MnMoO6Te, neutral molybdenum vacancy in a sheet, periodic cell with 36 atoms by HISS (remark: doubtful) -> conduction band minimum below the vacuum level 4.80 eV
ZrMoSe4 (space group Cm), sheet, 2 layers by DFT-LDA (remark: doubtful) -> conduction band minimum below the vacuum level 5.74 eV
CaCl2I2Rb2 (100) surface (space group I4/mmm), thickness t = 8.0 Å by HSEsol -> conduction band minimum below the vacuum level 1.56 eV
Zn4SSe3 (space group P3m1), (11-20) surface, 3.9 Å film by HSE -> conduction band minimum below the vacuum level 2.89 eV
Ca2MgS3 (11-20) surface (space group P-3m1), thickness t = 9.7 Å by PBEsol+D3(BJ) -> conduction band minimum below the vacuum level 2.46 eV
As2CsNaPt (100) surface (space group Cmcm), thickness t = 13.6 Å by r2SCAN+D3(BJ) -> conduction band minimum below the vacuum level 2.02 eV
Cd4S4TeZn (11-20) surface (space group R3m), thickness t = 8.3 Å by TM -> conduction band minimum below the vacuum level 4.04 eV
InO3Si (11-20) surface (space group P-31m), thickness t = 7.1 Å by HSE -> conduction band minimum below the vacuum level 4.20 eV
AsIn4N3 (11-20) surface (space group P3m1), thickness t = 7.3 Å by r²SCAN -> conduction band minimum below the vacuum level 4.63 eV
WV2O6 (space group P42/mnm), (001) surface, 4.3 Å film by HSE (remark: doubtful) -> conduction band minimum below the vacuum level 2.92 eV
Sn3S4Se2, sheet by HSE -> conduction band minimum below the vacuum level 5.00 eV
hexalithium uranate (Li6UO6) (space group R-3m), (10-11) surface plane, thickness t = 5.2 Å by r2SCAN+SOC -> conduction band minimum below the vacuum level 2.53 eV
GaInSSe (100) surface (space group Pmn21), thickness t = 5.8 Å by GGA-PBEsol -> conduction band minimum below the vacuum level 4.91 eV
Mg2N3Ta (100) surface (space group Cmc21), thickness t = 15.2 Å by TASK -> conduction band minimum below the vacuum level 0.66 eV
Br4CaRb2 (110) surface (space group C2/m), thickness t = 8.2 Å by r2SCAN+rVV10+SOC -> conduction band minimum below the vacuum level 1.96 eV
LaTaO4 (space group I41/a), (001) surface, 11.5 Å film by r²SCAN -> conduction band minimum below the vacuum level 2.36 eV
Pt3Se4Te2 (space group Cm), sheet, 2 layers by r2SCAN+D3(BJ) (remark: doubtful) -> conduction band minimum below the vacuum level 4.17 eV
2H-tin(IV) sulfide (space group P-3m1), ultrathin sheet, number of layers: 3 by r2SCAN+D3(BJ) -> conduction band minimum below the vacuum level 5.13 eV [measured: SnS2 (P-3m1): electron affinity 4.2 eV]
RbLiBr2 (space group Immm), (100) surface, 6.4 Å film by PBEsol+D3 -> conduction band minimum below the vacuum level 2.04 eV
Se6SnSr5 (010) surface (space group C2/m), thickness t = 19.6 Å by HSE -> conduction band minimum below the vacuum level 1.57 eV
FrLuS2 (space group R-3m), (11-20) surface, 6.0 Å film by GGA-PBEsol -> conduction band minimum below the vacuum level 2.16 eV
double perovskite LuNbO6Sr2 (010) surface, thickness t = 11.6 Å by HSE -> conduction band minimum below the vacuum level 1.95 eV
Br5Fr2NbSe (100) surface (space group I4mm), thickness t = 15.1 Å by TM -> conduction band minimum below the vacuum level 4.59 eV
O8TiZr3 (100) surface (space group Cmmm), thickness t = 10.1 Å by r²SCAN -> conduction band minimum below the vacuum level 4.73 eV